Computed values

HSE06 with spin–orbit coupling run on junction between GaAs1−xSbx (x = 0.3125) and GaAs1−xSbx (x = 0.625) (substrate: InP(110)) finished: ΔEc (GaAs0.375Sb0.625 relative to GaAs0.6875Sb0.3125) = 0.299 eV, ΔEv (GaAs0.6875Sb0.3125 relative to GaAs0.375Sb0.625) = -0.204 eV, calculated energy gap of GaAs0.6875Sb0.3125 = 0.549 eV, calculated energy gap of GaAs0.375Sb0.625 = 0.645 eV
r²SCAN with hybrid band edges run on amorphous Lu0.8Si0.2O1.6 on GaN (remark: a learned potential made the glass) finished: ΔEv (GaN relative to Lu0.8Si0.2O1.6) = 1.029 eV